DFT results

formula  symmetry  functional  result  measured
RbTaV2O8  Pnma  r2SCAN  b-axis hole mass m_h,b 9.6 m_0; hole effective mass along a 11 m_0; c-axis hole mass m_h,c 15 m_0  -
CmZnPO  R-3m  r2SCAN  m_h* (ab plane) 0.41 m_0; c-axis hole mass m_h,c 6.8 m_0  -
AgZn2Cl5  Cmcm  r²SCAN+rVV10  hole effective mass along a 8.4 m_0; b-axis hole mass m_h,b 8.6 m_0; c-axis hole mass m_h,c 15 m_0  -
Dy2HgO4  C2/m  r2SCAN  hole effective mass at 12 degrees from the direction perpendicular to the bc plane 2.2 m_0; valence-band hole effective mass at an angle of 12° to c 4.4 m_0; b-axis hole mass m_h,b 4.6 m_0  -
cobalt carbonate  Cmcm  r²SCAN+U  c-axis hole mass m_h,c 6.3 m_0; hole effective mass along a 6.4 m_0; b-axis hole mass m_h,b 20 m_0  -
LuTiO3 perovskite  -  r²SCAN+U  c-axis hole mass m_h,c 4.8 m_0; b-axis hole mass m_h,b 7.0 m_0; hole effective mass along a 7.2 m_0  -
ammonium aluminum carbonate hydroxide  Pnma  r²SCAN+rVV10  hole effective mass along a 2.9 m_0; c-axis hole mass m_h,c 5.5 m_0; b-axis hole mass m_h,b 16 m_0  -
Bi2MgTe4  R-3m  r²SCAN+rVV10  m_h* (ab plane) 0.43 m_0; c-axis hole mass m_h,c 0.61 m_0  -
Li5V2N5  C2/m  r2SCAN  b-axis hole mass m_h,b 0.53 m_0; hole effective mass m_h* normal to the (001) plane 1.9 m_0; hole effective mass along a 9.9 m_0  -
K2Cu2ThTe4  C2/m  r²SCAN+rVV10  b-axis hole mass m_h,b 0.26 m_0; hole effective mass along a 1.6 m_0; hole effective mass m_h* normal to the (001) plane 34 m_0  -
Na2CeGeTe4  P2/m  r²SCAN+rVV10  b-axis hole mass m_h,b 0.42 m_0; hole effective mass m_h* at 14° to the [101] axis 0.95 m_0; hole effective mass m_h* at 14° to the [10−1] axis 3.4 m_0  -
Bi6MnTe10  R-3m  r²SCAN+rVV10  m_h* (ab plane) 0.42 m_0; c-axis hole mass m_h,c 1.2 m_0  -
Na2SrThF8  I-4m2  r2SCAN  m_h* (ab plane) 4.8 m_0; c-axis hole mass m_h,c 4.4 m_0  -
CsBa2Ni2H11  I4/mmm  r2SCAN  m_h* (ab plane) 10 m_0; c-axis hole mass m_h,c 0.49 m_0  -
Mn2HfTiO6  R3  r²SCAN+U  m_h* (ab plane) 8.5 m_0; c-axis hole mass m_h,c 3.6 m_0  -
Mn2HfS4  P4_122  r2SCAN  m_h* (ab plane) 0.81 m_0; c-axis hole mass m_h,c 3.3 m_0  -
indium(III) telluride  Cc  r²SCAN+rVV10  valence-band hole effective mass at an angle of 3° to c 0.26 m_0; hole effective mass at 3 degrees from the direction perpendicular to the bc plane 1.1 m_0; b-axis hole mass m_h,b 2.9 m_0  In2Te3 (α, F-43m): hole mass 1.23 m_e (334 K, Hall effect)
La3Re2O10  C2/m  r2SCAN  hole effective mass at 18 degrees from the direction perpendicular to the bc plane 8.5 m_0; b-axis hole mass m_h,b 10 m_0; valence-band hole effective mass at an angle of 18° to c 42 m_0  -
C5H4N2O7U  P2_1/c  r²SCAN+rVV10  hole effective mass at 19 degrees from the direction perpendicular to the bc plane 11 m_0; b-axis hole mass m_h,b 15 m_0; valence-band hole effective mass at an angle of 19° to c 19 m_0  -
Sr2UN3  Fddd  r2SCAN  hole effective mass along a 26 m_0  -
C11H11BrN2O2  P2_1  r²SCAN+rVV10  effective hole mass along a direction 2° from the a axis 1.2 m_0; b-axis hole mass m_h,b 6.9 m_0; effective mass of holes at 2° to the ab-plane normal 16 m_0  -
MnCrF5  C2/c  r²SCAN+U  hole effective mass along a* 0.82 m_0; b-axis hole mass m_h,b 5.6 m_0; c-axis hole mass m_h,c 6.9 m_0  -
TbAgTe2  P-42_1m  r²SCAN+rVV10  m_h* (ab plane) 0.51 m_0; c-axis hole mass m_h,c 0.36 m_0  -
chalcopyrite In0.5Ga0.5P  -  r2SCAN  m_h* (ab plane) 0.46 m_0; c-axis hole mass m_h,c 0.45 m_0  -
Ca2MgWN4  Pmn2_1  r2SCAN  b-axis hole mass m_h,b 1.6 m_0; c-axis hole mass m_h,c 2.4 m_0; hole effective mass along a 9.7 m_0  -
CaBi(BF4)F6  P2_1/c  r2SCAN  c-axis hole mass m_h,c 18 m_0; b-axis hole mass m_h,b 20 m_0  -
C7H14N4OS  P-1  r²SCAN+rVV10  hole effective mass m_h* at 30° to the [11−1] axis 20 m_0  -
Tl2AgCrCl6  C2/m  r²SCAN+U+rVV10  hole effective mass at 4 degrees from the direction perpendicular to the bc plane 0.98 m_0; valence-band hole effective mass at an angle of 4° to c 2.0 m_0; b-axis hole mass m_h,b 2.6 m_0  -
AgBr2Cl  Cm  r²SCAN+rVV10  b-axis hole mass m_h,b 0.67 m_0; c-axis hole mass m_h,c 0.91 m_0; hole effective mass along a* 7.8 m_0  -
Tb2OSeF2  P6_3/m  r2SCAN  m_h* (ab plane) 18 m_0; c-axis hole mass m_h,c 0.52 m_0  -
cobalt dioxide  Pnma  r²SCAN+U  hole effective mass along a 1.3 m_0; b-axis hole mass m_h,b 2.2 m_0; c-axis hole mass m_h,c 4.5 m_0  -
AgCdFeF6  P42nm  r²SCAN+U  m_h* (ab plane) 3.7 m_0  -